First-principles data

With r2SCAN+rVV10, we obtain for the (101) face of defect chalcopyrite In2ZnSe4 a specific surface energy of 0.68 J/m².
With r2SCAN, we obtain for Na2Ni(CN)4·3H2O [P-1] a shear modulus of 7 GPa and an elastic modulus of 20 GPa.